{"compound": "Mg2Mo3O8", "space_group": "P63mc", "method": "HSE06", "remark": "doubtful: a label or description may not fit the structure that was computed", "theoretical widest gap near the Fermi level [eV]": 1.914, "theoretical gap between filled and empty levels [eV]": 1.914}